DFT results

| compound | symmetry | functional | remark | avg. NN distance at the Hg site (4 neighbors) [Å] |
|---|---|---|---|---|
| Hg6SSe2Te3 | Pm, no. 6 | r²SCAN | - | 2.747 |
| Hg4SSe3 | Cm | r²SCAN | - | 2.651 |
| Hg2Ca3P4 | C2/m, no. 12 | r²SCAN | - | 2.664 |
| HgYNS | R-3m, no. 166 | r2SCAN+D3(BJ) | doubtful: two programs disagree under rVV10 | 2.524 |